According to vdW-DF, Al₄CaIr₂Rh [R3̄m] has a D(E) averaged from about 0.4 eV below to about 0.4 eV above EF of 0.302 states/eV per atom.